| Crystal | Method | Remark | Result |
|---|---|---|---|
| amorphous InGeGaOx (In:Ge:Ga = 53:28:19) | r2SCAN+rVV10 | a learned potential made the glass | isochoric specific heat capacity from harmonic phonons at 100 K 0.181 kJ/(kg K); isochoric specific heat capacity from harmonic phonons at 150 K 0.264 kJ/(kg K); isochoric specific heat capacity from harmonic phonons at 200 K 0.328 kJ/(kg K); isochoric specific heat capacity from harmonic phonons at 250 K 0.376 kJ/(kg K); isochoric specific heat capacity from harmonic phonons at 300 K 0.412 kJ/(kg K); isochoric specific heat capacity from harmonic phonons at 400 K 0.459 kJ/(kg K) |
| amorphous BSiPOx (B:Si:P = 49:40:11) | r2SCAN+rVV10 | a learned potential made the glass | isochoric specific heat capacity from harmonic phonons at 100 K 0.292 kJ/(kg K); isochoric specific heat capacity from harmonic phonons at 150 K 0.441 kJ/(kg K); isochoric specific heat capacity from harmonic phonons at 200 K 0.573 kJ/(kg K); isochoric specific heat capacity from harmonic phonons at 250 K 0.687 kJ/(kg K); isochoric specific heat capacity from harmonic phonons at 300 K 0.787 kJ/(kg K); isochoric specific heat capacity from harmonic phonons at 400 K 0.947 kJ/(kg K) |
| amorphous Ta61Ge39 oxide | r2SCAN+rVV10 | a learned potential made the glass | isochoric specific heat capacity from harmonic phonons at 100 K 0.148 kJ/(kg K); isochoric specific heat capacity from harmonic phonons at 150 K 0.216 kJ/(kg K); isochoric specific heat capacity from harmonic phonons at 200 K 0.268 kJ/(kg K); isochoric specific heat capacity from harmonic phonons at 250 K 0.309 kJ/(kg K); isochoric specific heat capacity from harmonic phonons at 300 K 0.340 kJ/(kg K); isochoric specific heat capacity from harmonic phonons at 400 K 0.382 kJ/(kg K) |
| amorphous As–Se–S (33 at.% As, 43 at.% Se and 24 at.% S) | r2SCAN+rVV10 | a learned potential made the glass | isochoric specific heat capacity from harmonic phonons at 500 K 0.366 kJ/(kg K); isochoric specific heat capacity from harmonic phonons at 600 K 0.369 kJ/(kg K) |